First-principles data

Crystal; Symmetry; Functional; Remark; ΔH_mix relative to Cs2YAsSe (P-6m2) and Cs2ScAsSe (P-6m2) [meV atom⁻¹]
Sc2YCs6As3Se3; P-62m; DFT (LDA); doubtful: it includes the strain energy of another functional's geometry; -2.851